Simulation summary

| Formula | Space group | Functional | Electronic specific heat coefficient γ [mJ/(mol K²)] |
|---|---|---|---|
| TiMoC₂ | No. 141 | PBEsol with the coupling to phonons | 9.63 |
| Hf₄NbN₅ | No. 87 | PBEsol with the coupling to phonons | 9.58 |
| Mg₃B₄O | No. 166 | PBEsol with the coupling to phonons | 5.44 |
| Tc₉Ni | No. 38 | PBEsol with the coupling to phonons | 47.16 |
| HfZr2TiPt4 | P1 | PBEsol with the coupling to phonons | 12.90 |
| CaNbN2 | R-3m | PBEsol with the coupling to phonons | 7.85 |
| Ti₃Nb₂C₃N₂ | No. 166 | PBEsol with the coupling to phonons | 14.02 |
| TiNb₂ | No. 164 | PBEsol with the coupling to phonons | 23.22 |
| Hf₂Ti₃NbN₆ | No. 12 | PBEsol with the coupling to phonons | 22.48 |
| ZrMoGe | Cmce | PBEsol with the coupling to phonons | 6.26 |
| LiAuGe | No. 194 | PBEsol with the coupling to phonons | 3.32 |
| Pd4Cu2AgH3 | I4mm | PBEsol with the coupling to phonons | 6.74 |
| Sc₃ZrC₃O | No. 221 | PBEsol with the coupling to phonons | 7.87 |
| Ra₃ThHg₄ | No. 123 | PBEsol with the coupling to phonons | 18.22 |
| Nb6NiAl | Pm-3 | PBEsol with the coupling to phonons | 113.75 |
| NbMo₄N₃ | No. 12 | PBEsol with the coupling to phonons | 25.72 |
| ScTi₄N₅ | No. 87 | PBEsol with the coupling to phonons | 15.29 |
| Th3PaC4 | Cmmm | PBEsol with the coupling to phonons | 24.41 |
| LiAl7 | Fm-3m | PBEsol with the coupling to phonons | 9.39 |
| Ti₃NbN₄ | No. 194 | PBEsol with the coupling to phonons | 15.77 |
| V₄CP₃ | No. 194 | PBEsol with the coupling to phonons | 9.78 |
| Pd₁₂P₂H₅ | No. 99 | PBEsol with the coupling to phonons | 19.92 |
| Sc₄ZrP₅ | No. 194 | PBEsol with the coupling to phonons | 11.67 |
| C14 MoBe2 | P63/mmc | PBEsol with the coupling to phonons | 3.25 |